* yttrium silver silicide YAgSi in No. 189: r²SCAN crystallographic density D_x 6.22 g/cm^3, formation energy ΔE_cp relative to the most competing phases -41 meV/atom, cohesive energy E_c 4.53 eV/atom, Fermi-level density of states 0.13 per eV per atom
* lithium yttrium copper arsenide LiYCu2As2 in No. 164: r²SCAN G 51 GPa, elastic modulus 127 GPa
* lead gadolinium selenide PbGd2Se4 in No. 122: r²SCAN magnetic moment per atom 0.00 μB/atom
* FeSbOF5 in No. 74: r2SCAN+U crystallographic density D_x 3.14 g/cm^3, formation energy ΔE_cp relative to the most competing phases 52 meV/atom